## intact Si–O bond near the interface between SiO$_{2}$ and Si(001), 0.7 Å into the amorphous SiO2 from interface 1, total charge 0, reaction: among the atoms of Si-O + HCl, a step that breaks Cl-H and forms Si-Cl and O-H
RPBE results
remark: one path at one site in one model; a more direct path may be much lower; not checked against measurements
energy barrier from the initial state to the transition state: 1.75 eV
reverse activation energy: 0.15 eV

## regular Si–O bond near the SiO$_{2}$/Si$_{0.5}$Ge$_{0.5}$(001) interface, with the Si$_{0.5}$Ge$_{0.5}$ strained to Si, 0.6 Å into the Si0.5Ge0.5 from interface 1, total charge 0, reaction: Si-O + HF → Si-F + H-O
DFT (r2SCAN) results
remark: one path at one site in one model; not checked against measurements
energy barrier from the initial state to the transition state: 1.02 eV
reverse activation energy: 0.42 eV
energy change of the reaction (products minus reactants): 0.60 eV

## O dangling bond (backed by one Al and one H) near the interface of amorphous Al2O3 on monolayer WSe2, 0.9 Å into the amorphous Al2O3 from interface 2, total charge 0, reaction: O-H → bare O + H on a nearby anion
HISS results
remark: one path at one site in one model; not checked against measurements
energy barrier from the initial state to the transition state: 0.96 eV
reverse activation energy: 0.20 eV
energy change of the reaction (products minus reactants): 0.76 eV

## V_O near the Al$_{2}$O$_{3}$/In$_{0.5}$Ga$_{0.5}$As(001) interface (As-terminated In$_{0.5}$Ga$_{0.5}$As), 2.8 Å into the amorphous Al2O3 from interface 1, the upper As-terminated (001) face of In0.5Ga0.5As against Al2O3, total charge 0, reaction: the O vacancy + H2 → 2 H on its cations
RPBE results
remark: one path at one site in one model; not checked against measurements
energy barrier from the initial state to the transition state: 0.97 eV
reverse activation energy: 1.51 eV
energy change of the reaction (products minus reactants): -0.54 eV

## near-interfacial regular Hf-O bond in model 2 of the amorphous HfO$_{2}$/SiO$_{2}$ stack, both layers being amorphous, 0.9 Å into the amorphous HfO2 from interface 1, total charge 0, reaction: among the atoms of Hf-O + H2, a step that breaks Hf-O and H-H and forms Hf-O, Hf-H, Hf-O and O-H
hybrid DFT (HSE06) results
remark: one path at one site in one model; a more direct path may be much lower; may include a change elsewhere in the stack; not checked against measurements
energy barrier from the initial state to the transition state: 0.56 eV

## O monovacancy close to the am-SiO$_{2}$/beta-Ga$_{2}$O$_{3}$($\bar{2}$01) heterointerface, 6.1 Å into the β-Ga2O3 from interface 1, total charge +1, reaction: H in the O vacancy → the vacancy + H on a nearby anion
hybrid DFT (HSE06) results
remark: one path at one site in one model; not checked against measurements
energy barrier from the initial state to the transition state: 1.76 eV
reverse activation energy: 1.03 eV
energy change of the reaction (products minus reactants): 0.73 eV

## threefold-coordinated N with a dangling bond (bonded to three Ga) near the HfO$_{2}$/GaN(0001) interface, 1.2 Å into the GaN from interface 2, the N face, (000-1), of GaN against HfO2, total charge 0, reaction: N• + H2 → N-H + H
DFT (r2SCAN) results
remark: one path at one site in one model; the released atom ends up bonded, not free; not checked against measurements
energy barrier from the initial state to the transition state: 0.24 eV

## O vacancy near the SiO$_{2}$ interface on the polar faces of 4H-SiC (model 3), 0.6 Å into the amorphous SiO2 from interface 2, the C face, (000-1), of 4H-SiC against SiO2, total charge +1, reaction: among the atoms of Si-H-C, a step that breaks C-H and Si-H and forms C-Si and O-H
hybrid DFT (HSE06) results
remark: one path at one site in one model; a more direct path may be much lower; the reactants have a lower arrangement; not checked against measurements
energy barrier from the initial state to the transition state: 0.65 eV